Compound, Symmetry, Method, Energy of formation [eV/atom]
Ba-Ca-Pd-Zn compound BaCaPd4Zn4, Cmmm, hybrid DFT (HSE06), -0.6